Calculated properties

crystal  case  functional  remark  thermochemical threshold energy at 0 K [eV]
gas-phase ion-pair formation e⁻ + MgEt(NH2) → MgEt⁺ + NH2⁻ + e⁻  -  PBE0-D3(BJ)//ωB97X-D3(BJ)  not checked against measurements  9.31
gas-phase dissociative ionization e⁻ + WCp2H → WCp2 + H⁺ + 2 e⁻  -  B2GP-PLYP-D3(BJ)//ωB97X-D3(BJ)  not checked against measurements  16.63
the gas-phase dissociative electron attachment e⁻ + MgMeCl → MgCl⁻ + CH3  -  CCSD(T)//ωB97X-D3(BJ)  not checked against measurements  1.16
the gas-phase dissociative ionization e⁻ + TiCl3(SMe) → TiCl2(SMe)⁺ (rearranged) + Cl + 2 e⁻  -  CCSD(T)//ωB97X-D3(BJ)  not checked against measurements; some of this molecule's thresholds have a large triples correction  12.17
dissociative electron ionisation of an isolated SnOI molecule into SnI⁺, atomic oxygen and 2 outgoing electrons  -  CCSD(T)//ωB97X-D3(BJ)  not checked against measurements  10.30
dissociative electron ionisation of an isolated POBr₂ molecule into PBr₂⁺, atomic oxygen and 2 outgoing electrons  -  ωB97M-V//ωB97X-D3(BJ)  not checked against measurements  13.17
gas-phase dissociative electron attachment e⁻ + ZnH(NEt2) → ZnH + NEt2⁻  -  ωB97M-V//ωB97X-D3(BJ)  not checked against measurements  2.38
Ga(allyl)(g) + e⁻ → Ga(g) + allyl⁻(g)  -  B2GP-PLYP-D3(BJ)//ωB97X-D3(BJ)  not checked against measurements  1.86
the gas-phase dissociative electron attachment e⁻ + ScO(OH) → Sc(OH)⁻ + O  -  PBE0-D3(BJ)//ωB97X-D3(BJ)  not checked against measurements  6.03
the gas-phase ion-pair formation e⁻ + Se(NH2)(NEtMe) → Se(NH2)⁻ + NEtMe⁺ (rearranged) + e⁻  -  B2GP-PLYP-D3(BJ)//ωB97X-D3(BJ)  not checked against measurements  5.79
gas-phase electron-impact dissociative ionization SiHF₂Cl + e⁻ → H⁺ + SiF₂Cl + 2e⁻  -  PBE0-D3(BJ)//ωB97X-D3(BJ)  not checked against measurements  17.55
gas-phase dissociative electron attachment e⁻ + GeHMe2 → GeHMe + CH3⁻  -  r2SCAN-D4//ωB97X-D3(BJ)  not checked against measurements  2.26
gas-phase ion-pair formation e⁻ + ZnH(OSiMe3) → ZnH⁺ + OSiMe3⁻ + e⁻  -  ωB97M-V//ωB97X-D3(BJ)  not checked against measurements  9.50
electron-induced heterolytic cleavage of gas-phase YO into the Y cation and the O anion  -  CCSD(T)//ωB97X-D3(BJ)  not checked against measurements; a ground state's spin is unsure  11.87
gas-phase dissociative electron attachment e⁻ + Si(O)HMe → Si(O)H⁻ + CH3  -  B2GP-PLYP-D3(BJ)//ωB97X-D3(BJ)  not checked against measurements  1.63
the gas-phase dissociative ionization e⁻ + SiH3(NiPr2) → SiH2(NiPr2) + H⁺ + 2 e⁻  -  CCSD(T)//ωB97X-D3(BJ)  not checked against measurements  17.38
the gas-phase ion-pair formation e⁻ + BCl2(OH2) → BCl2⁻ + H2O⁺ + e⁻  -  B2GP-PLYP-D3(BJ)//ωB97X-D3(BJ)  not checked against measurements  11.52
ionizing electron–Os(OH)₂ collision in the gas phase that yields the Os(OH) cation, a neutral OH fragment and 2 free electrons  -  r2SCAN-D4//ωB97X-D3(BJ)  not checked against measurements; a ground state's spin is unsure  12.73
gas-phase ion-pair formation e⁻ + tBuNHNH2 → NHtBu⁺ (rearranged) + NH2⁻ + e⁻  parent molecule: tert-butylhydrazine  PBE0-D3(BJ)//ωB97X-D3(BJ)  not checked against measurements  7.03
gas-phase dissociative ionization e⁻ + AlMe3(CO) → AlMe3 + CO⁺ + 2 e⁻  -  r2SCAN-D4//ωB97X-D3(BJ)  not checked against measurements  14.21
the gas-phase ion-pair formation e⁻ + Cu(hfac)(vtms) → Cu(hfac)⁻ + SiMe3(vinyl)⁺ + e⁻  hfac: hexafluoroacetylacetonato, vtms: vinyltrimethylsilane  B2GP-PLYP-D3(BJ)//ωB97X-D3(BJ)  not checked against measurements  9.67
gas-phase dissociative ionization e⁻ + Si(NH2)(OMe)2 → Si(NH2)(OMe) + OCH3⁺ (rearranged) + 2 e⁻  -  B2GP-PLYP-D3(BJ)//ωB97X-D3(BJ)  not checked against measurements  9.99
H⁻ + BH(NH₂)⁺ ion-pair channel of gas-phase BH₂(NH₂) under electron impact  -  r2SCAN-D4//ωB97X-D3(BJ)  not checked against measurements  10.72
gas-phase dissociative ionization e⁻ + GaMe2Br → GaMeBr + CH3⁺ + 2 e⁻  -  ωB97M-V//ωB97X-D3(BJ)  not checked against measurements  12.91
gas-phase dissociative electron attachment e⁻ + SnMeF → SnMe + F⁻  -  PBE0-D3(BJ)//ωB97X-D3(BJ)  not checked against measurements  1.74
electron-impact fragmentation of Si(NCO)₃ gas into the positive ion Si(NCO)₂⁺ and the negative ion NCO⁻  -  CCSD(T)//ωB97X-D3(BJ)  not checked against measurements  8.82
gas-phase dissociative ionization e⁻ + AlCl2(NMe3) → AlCl(NMe3) + Cl⁺ + 2 e⁻  -  r2SCAN-D4//ωB97X-D3(BJ)  not checked against measurements  17.11
the gas-phase dissociative ionization e⁻ + FeS2 → FeS⁺ + S + 2 e⁻  -  ωB97M-V//ωB97X-D3(BJ)  not checked against measurements; unsure, as CCSD(T) disagrees; a ground state's spin is unsure; spin-contaminated  11.10
gas-phase dissociative electron attachment e⁻ + Si(OEt)2 → Si(OEt) + OEt⁻  -  r2SCAN-D4//ωB97X-D3(BJ)  not checked against measurements  2.99
O⁻ + IrO₃⁺ ion-pair channel of gas-phase IrO₄ under electron impact  -  r2SCAN-D4//ωB97X-D3(BJ)  not checked against measurements  12.03
gas-phase ion-pair formation e⁻ + Si(NHSiMe3) → Si⁻ + NHSiMe3⁺ (rearranged) + e⁻  -  PBE0-D3(BJ)//ωB97X-D3(BJ)  not checked against measurements  8.74
gas-phase dissociative electron attachment e⁻ + PtMe2(cod) → PtMe(cod) + CH3⁻  cod: 1,5-cyclooctadiene  r2SCAN-D4//ωB97X-D3(BJ)  not checked against measurements  3.00